r²SCAN gives an O vacancy with added F near the interface of amorphous Al2O3 on β-Ga2O3(-201) (6.0 Å into the β-Ga2O3 from interface 1) (remark: one site in one model; shallow levels aren't counted) a stable charge across the gap of β-Ga2O3 of 1 e.